Crystal & Space group & Case & Method & Remark & Result \\
\hline
tetragonal Ba₅P₂OSe & P4/mmm & - & MS1 & - & computed minimum direct band gap 1.057 eV \\
monoclinic silicon tetrabromide (SiBr₄) & C2/c & - & DFT-LDA & - & me* 1.68 m0 \\
tetragonal Rh-Cu-Al compound Rh₄CuAl₅ & P4/mmm & - & HSEsol & - & computed E_gap 0.0 eV \\
tetragonal rubidium cesium niobium oxide Rb₂CsNbO₄ & I-42m & +1.5% shear strain between [001] and [100] & evGW0@r2SCAN & - & computed E_gap 5.5 eV \\
trigonal titanium tin oxide TiSn₂O₆ & P-31c & - & MN15 & - & computed E_gap 6.1 eV \\
orthorhombic Ga₆N₃P₂As & Pmm2 & - & MACE-MPA-0 (machine-learned potential) & - & mean atomic volume 16 Å³ per atom \\
orthorhombic SnGe₂SiO₈ & Cmmm & +1.6% uniaxial strain along [010] & MACE-MPA-0 (machine-learned potential) & - & mean atomic volume 10 Å³ per atom \\
monoclinic platinum silver palladium germanide Pt₄AgPdGe₂ & Cm & - & PET-OMAD-S (machine-learned potential) & without LO-TO splitting & top zone-centre optical mode 235 1/cm \\